Crystal & Space group & Case & Method & Work function [eV] \\
\hline
Ti2WNi & Fm-3m & (311) surface, no spin & DFT-PBEsol & 3.67 \\
Co2GeSi & P21 & (100) surface, no spin & DFT-r2SCAN & 4.57 \\
LiPt$_2$Al intermetallic & I4/mmm, #139 & (101) slab & r2SCAN+rVV10 & 3.57 \\
VGa$_3$ intermetallic & I4/mmm, #139 & (101) slab & r2SCAN+rVV10 & 4.48 \\
CaYGa$_4$ intermetallic & P6/mmm, #191 & (10-12) slab & DFT-r2SCAN & 3.93 \\
zirconium titanium silicide ZrTiSi & I4/mmm, #139 & (110) slab & DFT-PBEsol & 3.46 \\
silver cobalt telluride AgCoTe$_4$ & P2$_1$/c, #14 & (010) slab & r2SCAN+rVV10 & 4.93 \\
Os$_3$Ir intermetallic & P6$_3$/mmc, #194 & (0001) slab & DFT-r2SCAN & 5.41 \\